DFT results

Q: What does transition-state theory on rev-vdW-DF2//r2SCAN+rVV10 give for the reaction O-H* + Ru(cymene)(chd) → O-Ru(cymene)(chd·H)* (Ru(cymene)(chd) = (1,3-cyclohexadiene)(p-cymene)ruthenium) at a full inhibitor layer of (dimethylamino)trimethylsilane (bound by SiMe3(NMe2) + H* → SiC3H9* + C2H7N; 2.8 per nm²), less one molecule per cell, on a-SiO<sub>2</sub> (4.1 OH/nm²) (surface cell area 1.45 nm², p = 10 Pa) (remark: not checked against measurements; an unconfirmed saddle; one patch of a glass that a learned potential made; the slab has a lower form; with estimated vibrations)?
A: The Arrhenius activation energy of the reaction from the adsorbed state (250 °C) is 1.35 eV, the log10 of the rate constant of the reaction from the adsorbed state in s⁻¹ (250 °C) is -1.1, the log10 of the reverse rate constant in s⁻¹ (250 °C) is 9.8 and the log10 of the forward rate per site in s⁻¹, ignoring the reverse reaction (250 °C) is -9.4.

Task: estimate the transition-state theory on HSE06-D3(BJ)//r2SCAN+rVV10 result for the reaction [C2H3O2]* + HfCpCl3 → Cl* + [C2H3O2]Hf(C5H5)Cl2 (HfCpCl3 = trichloro(cyclopentadienyl)hafnium) at a full inhibitor layer of acetic acid (bound by AcOH + NH2* → C2H3O2* + NH3; 4.3 per nm²) on amorphous Si3N4 with 4.3 NH2 and 4.3 NH per nm² (1.16 nm² cell, gas at 10 Pa) (remark: not checked against measurements; from a constrained structure, not a true saddle; its edge-sharing tetrahedra may be unusually reactive; one patch of a glass that a learned potential made; the slab has a lower form; the true top may be higher; with estimated vibrations).
Answer: Arrhenius activation energy of the reaction from the adsorbed state (250 °C) 1.42 eV, log10 of the rate constant of the reaction from the adsorbed state in s⁻¹ (250 °C) -0.6 and log10 of the reaction probability per collision (250 °C) -11.6

Q: What does transition-state theory on ωB97M-V//r2SCAN+rVV10 give for the reaction O-H* + AlMe3 → O-AlMe2* + CH4 (AlMe3 = trimethylaluminium) at a full inhibitor layer of (dimethylamino)trimethylsilane (bound by SiMe3(NMe2) + H* → SiC3H9* + C2H7N; 2.7 per nm²) on a-Al<sub>2</sub>O<sub>3</sub> (7.2 OH/nm²) (surface cell area 1.11 nm², p = 10 Pa) (remark: not checked against measurements; one patch of a glass that a learned potential made; the slab has a lower form; with estimated vibrations)?
A: The Arrhenius activation energy of the reaction from the adsorbed state (250 °C) is 0.75 eV, the log10 of the rate constant of the reaction from the adsorbed state in s⁻¹ (250 °C) is 5.9, the log10 of the reverse rate constant in s⁻¹ (250 °C) is -9.8, the Arrhenius activation energy of desorption of the gaseous product (250 °C) is 0.08 eV, the log10 of the rate constant of desorption of the gaseous product in s⁻¹ (250 °C) is 12.3 and the log10 of the reaction probability per collision (250 °C) is -4.1.

Q: What does transition-state theory on rev-vdW-DF2//r2SCAN+rVV10 give for the reaction [C4H4N]* + MoO2Cl2 → Cl* + [C4H4N]MoO2Cl* at a full inhibitor layer of pyrrole (bound by pyrrole → C4H4N* + ½ H2; 3.9 per nm²) on bare TiN(100) (1.78 nm² cell, gas at 10 Pa) (remark: not checked against measurements; its electronic state is in doubt; other bonds change too; with estimated vibrations)?
A: The Arrhenius activation energy of the reaction from the adsorbed state (400 °C) is 0.69 eV, the log10 of the rate constant of the reaction from the adsorbed state in s⁻¹ (400 °C) is 8.1, the log10 of the reverse rate constant in s⁻¹ (400 °C) is 9.8 and the log10 of the forward rate per site in s⁻¹, ignoring the reverse reaction (400 °C) is 4.1.

Q: What does transition-state theory on optB88-vdW//r2SCAN+rVV10 give for the reaction [C6H6N]* + MoCl5 → Cl* + [C6H6N]MoCl4 at a full inhibitor layer of aniline (bound by aniline → C6H6N* + H*; 4.5 per nm²) on bare (001) face of TiSi<sub>2</sub> in the C54 structure (Strukturbericht notation) (surface cell area 1.57 nm², p = 10 Pa) (remark: not checked against measurements; from a constrained structure, not a true saddle; the adsorbed precursor is ionized, so this holds only at about one per cell; the slab has a lower form; with estimated vibrations)?
A: The Arrhenius activation energy of the reaction from the adsorbed state (400 °C) is 2.12 eV and the log10 of the rate constant of the reaction from the adsorbed state in s⁻¹ (400 °C) is -3.3.

Task: estimate the transition-state theory on optB88-vdW//r2SCAN+rVV10 result for the reaction Ru(EtCp)2 → C14H17Ru* + H* (by C-H scission; Ru(EtCp)2 = bis(ethylcyclopentadienyl)ruthenium) at a full inhibitor layer of benzotriazole (bound by benzotriazole → C6H5N3*; 1.9 per nm²) on Ru(0001) (clean surface) (surface cell area 1.57 nm², p = 10 Pa) (remark: not checked against measurements; with estimated vibrations).
Answer: Arrhenius activation energy of the reaction from the adsorbed state (250 °C) 0.38 eV, log10 of the rate constant of the reaction from the adsorbed state in s⁻¹ (250 °C) 9.1, log10 of the reverse rate constant in s⁻¹ (250 °C) 9.4 and log10 of the reaction probability per collision (250 °C) 0.0

Task: estimate the transition-state theory on optB88-vdW//r2SCAN+rVV10 result for the reaction Mo(CO)6 → Mo(CO)5* + CO* at a full inhibitor layer of ethanol (bound by EtOH → C2H5O* + ½ H2; 6.7 per nm²), less one molecule per cell, on W(110) (clean surface) (surface cell area 1.48 nm², p = 10 Pa) (remark: not checked against measurements; from a constrained structure, not a true saddle; the inhibitors move aside, over an unknown barrier; the reference layer relaxed to a lower form; the top may be a constrained point on the way into the layer; with estimated vibrations).
Answer: Arrhenius activation energy of the reaction from the adsorbed state (250 °C) 2.36 eV, log10 of the rate constant of the reaction from the adsorbed state in s⁻¹ (250 °C) -12.4 and log10 of the reaction probability per collision (250 °C) -25.9

Task: estimate the transition-state theory on ωB97M-V//r2SCAN+rVV10 result for the reaction O-H* + Hf(MeCp)2Me(OMe) → O-Hf(MeCp)2Me* + MeOH (Hf(MeCp)2Me(OMe) = methoxo(methyl)bis(methylcyclopentadienyl)hafnium) at a full inhibitor layer of aniline (bound by aniline + OH* → C6H6N* + H2O; 4.2 per nm²), less one molecule per cell, on a-HfO<sub>2</sub> (6.7 OH/nm²) (surface cell area 1.19 nm², p = 10 Pa) (remark: not checked against measurements; a surface atom is drawn up, over an unknown barrier; an unconfirmed saddle; one patch of a glass that a learned potential made; with estimated vibrations).
Answer: Arrhenius activation energy of the reaction from the adsorbed state (250 °C) 2.12 eV, log10 of the rate constant of the reaction from the adsorbed state in s⁻¹ (250 °C) -9.6, log10 of the reverse rate constant in s⁻¹ (250 °C) 6.1 and log10 of the reaction probability per collision (250 °C) -18.7

Task: estimate the transition-state theory on optB88-vdW//r2SCAN+rVV10 result for the reaction Ru(tmm)(CO)3 → Ru(tmm)(CO)2* + CO* (Ru(tmm)(CO)3 = tricarbonyl(trimethylenemethane)ruthenium) at a full inhibitor layer of butanethiol (bound by BuSH → C4H9S* + ½ H2; 5.9 per nm²) on Mo(110) (clean surface) (surface cell area 1.54 nm², p = 10 Pa) (remark: not checked against measurements; from a constrained structure, not a true saddle; the inhibitors move aside, over an unknown barrier; with estimated vibrations).
Answer: Arrhenius activation energy of the reaction from the adsorbed state (250 °C) 3.69 eV, log10 of the rate constant of the reaction from the adsorbed state in s⁻¹ (250 °C) -24.7 and log10 of the reaction probability per collision (250 °C) -38.8

Q: What does transition-state theory on optB88-vdW//r2SCAN+rVV10 give for the reaction AlMe3 → C3H8Al* + H* (by C-H scission; AlMe3 = trimethylaluminium) on Cu(111) (clean surface) (surface cell area 0.88 nm², p = 10 Pa) (remark: r2SCAN+rVV10 missed its lab check on sticking probabilities)?
A: The Arrhenius activation energy of the reaction from the adsorbed state (250 °C) is 1.04 eV, the log10 of the rate constant of the reaction from the adsorbed state in s⁻¹ (250 °C) is 2.5, the log10 of the reverse rate constant in s⁻¹ (250 °C) is 6.1 and the log10 of the reaction probability per collision (250 °C) is -7.9.

Task: estimate the transition-state theory on optB88-vdW//r2SCAN+rVV10 result for the reaction B2H6 → B2H5* + H* on bare Si(100), with buckled dimers (p(2×2)) (1.18 nm² cell, gas at 10 Pa) (remark: r2SCAN+rVV10 missed its lab check on sticking probabilities; a lower path may exist; other bonds change too).
Answer: Arrhenius activation energy of the reaction from the adsorbed state (250 °C) 0.04 eV, log10 of the rate constant of the reaction from the adsorbed state in s⁻¹ (250 °C) 11.3, log10 of the reverse rate constant in s⁻¹ (250 °C) -0.1 and log10 of the forward rate per site in s⁻¹, ignoring the reverse reaction (250 °C) 3.9